When hexagonal lanthanum oxide [P-3m1, no. 164] (+2% uniaxial strain along [0001], other dimensions held) is calculated with GGA-PBE (remark: doubtful), the directionally averaged hole effective mass (harmonic mean) is 2.034 m₀.
We ran LDA on an ultrathin sheet of ordered W0.5Mo0.5S1.25Se0.75 (+3.6% uniaxial strain in its plane, at right angles to a shortest lattice vector) and found that its directionally averaged hole effective mass (harmonic mean) is 2.385 m₀.
When an ultrathin sheet of GeSb2S2Te2 is calculated with rVV10, the directionally averaged hole effective mass (harmonic mean) is 1.603 m₀.
When yttrium scandate (YScO3) [P63/mmc, no. 194] is calculated with GGA-PBEsol (remark: doubtful), the directionally averaged hole effective mass (harmonic mean) is 1.362 m₀.
We ran GGA-PBEsol on Lu2GaAlS5O [Cm, no. 8] (on the lattice of In2GaAlS5O) and found that its directionally averaged hole effective mass (harmonic mean) is 0.885 m₀.
When ordered MoS0.25Se0.25Te1.5 [Pm, no. 6] is calculated with LDA, the directionally averaged hole effective mass (harmonic mean) is 1.448 m₀.
We ran GGA-PBEsol on ordered Mg0.6Zn0.4O [Immm, no. 71] and found that its directionally averaged hole effective mass (harmonic mean) is 1.500 m₀.
We ran GGA-PBE on ordered GaSe0.75S0.25 [P3m1, no. 156] and found that its directionally averaged hole effective mass (harmonic mean) is 0.268 m₀.
When ordered Cd0.5Mg0.5Ga2O4 [F-43m, no. 216] (+2% biaxial strain in the (001) plane) is calculated with PBE+D3 (remark: doubtful), the directionally averaged hole effective mass (harmonic mean) is 1.046 m₀.
When AlB5N6 [P-62m, no. 189] is calculated with GFN1-xTB (tight binding) (remark: doubtful), the directionally averaged hole effective mass (harmonic mean) is 1.473 m₀.
We ran GGA-PBEsol on ordered Sc0.5Ga0.5N [R-3m, no. 166] (+3% uniaxial strain along [11-20]) and found that its directionally averaged hole effective mass (harmonic mean) is 0.642 m₀, its strain energy per atom is 7.091 meV atom⁻¹ and its uniaxial normal stress (compression negative) is 7.101 GPa.
We ran GGA-PBE on tantalum pentoxide (Ta2O5) [Cmmm, no. 65] (-3% uniaxial strain along [100]) (remark: doubtful) and found that its directionally averaged hole effective mass (harmonic mean) is 2.337 m₀.
We ran GGA-PBEsol on LuYAl2O6 [I-42m, no. 121] and found that its directionally averaged hole effective mass (harmonic mean) is 1.016 m₀.
We ran GGA-PBE on ordered In0.5Ga0.5AlO3 [R3, no. 146] (-1% biaxial strain in the (0001) plane) (remark: doubtful) and found that its directionally averaged hole effective mass (harmonic mean) is 2.078 m₀.
We ran r²SCAN on Mg2Cd2ZnHgTe6 [C2, no. 5] and found that its directionally averaged hole effective mass (harmonic mean) is 0.266 m₀.
When Sc2InGaS6 [P-3m1] is calculated with AM05, the directionally averaged hole effective mass (harmonic mean) is 0.182 m₀.
We ran GFN1-xTB (tight binding) on AgCuCl2 [P3m1, no. 156] (remark: doubtful) and found that its directionally averaged hole effective mass (harmonic mean) is 3.674 m₀.
When Ag2Mg2CS [P4mm, no. 99] (on the lattice of Na2Mg2CS) is calculated with GGA-PBEsol, the directionally averaged hole effective mass (harmonic mean) is 0.327 m₀.
We ran GGA-PBEsol on ordered Mg0.2Cd0.2Zn0.6Te [R3m, no. 160] and found that its directionally averaged hole effective mass (harmonic mean) is 0.229 m₀.
We ran GGA-PBEsol on HfSiO4 [F-43m] (-1% biaxial strain in the (111) plane) (remark: doubtful) and found that its directionally averaged hole effective mass (harmonic mean) is 1.831 m₀.
We ran GGA-PBEsol on K3NaCr2O8 [P-3m1] (+2% biaxial strain in the (10-10) plane) (remark: doubtful) and found that its directionally averaged hole effective mass (harmonic mean) is 3.415 m₀.
When ordered MgS0.8Se0.2 [R3m, no. 160] is calculated with GGA-PBEsol, the directionally averaged hole effective mass (harmonic mean) is 0.698 m₀.
When ordered AgCl0.6I0.4 [Immm, no. 71] (+1% biaxial strain in the (001) plane) is calculated with GGA-PBE (remark: doubtful), the directionally averaged hole effective mass (harmonic mean) is 0.596 m₀.
We ran GGA-PBE on K6TaNbSe16 [C2] and found that its directionally averaged hole effective mass (harmonic mean) is 1.406 m₀.
When Sr2HfTiO6 [Amm2] (+3% biaxial strain in the (001) plane, other dimensions held) is calculated with GGA-PBEsol (remark: doubtful), the directionally averaged hole effective mass (harmonic mean) is 1.669 m₀.
When ordered Cd0.2Mg0.8O [I-4m2, no. 119] (+0.8% biaxial strain in the (001) plane) is calculated with GGA-PBEsol (remark: doubtful), the directionally averaged hole effective mass (harmonic mean) is 1.446 m₀.
We ran PBE+D3(BJ) on Al2AsNO8 [P222] (remark: doubtful) and found that its directionally averaged hole effective mass (harmonic mean) is 5.834 m₀.
When Pb3HfTi2O9 [P4mm, no. 99] is calculated with PBEsol+U, the directionally averaged hole effective mass (harmonic mean) is 0.594 m₀.
When ordered Mg0.5Zn0.5SiN2 [Pc, no. 7] (+2.4% uniaxial strain along [010]) is calculated with vdW-DF2, the directionally averaged hole effective mass (harmonic mean) is 1.191 m₀.
We ran SCAN on half-Heusler lithium zinc phosphide (+0.75% uniaxial strain along [110]) and found that its directionally averaged hole effective mass (harmonic mean) is 0.241 m₀, its strain energy per atom is 0.373 meV atom⁻¹ and its uniaxial normal stress (compression negative) is 1.019 GPa.
When rock-salt magnesium sulfide [Fm-3m, no. 225] is calculated with GGA-PBEsol, the directionally averaged hole effective mass (harmonic mean) is 0.485 m₀.
When 24R-silicon carbide [R3m, no. 160] (+2% biaxial strain in the (0001) plane) is calculated with GGA-PBEsol, the directionally averaged hole effective mass (harmonic mean) is 0.512 m₀, the strain energy per atom is 14.60 meV atom⁻¹ and the mean in-plane stress σ_∥ (positive = tensile) is 10.94 GPa. Experiment gives unstrained SiC (phase not stated) a hole mass of 1 m_e.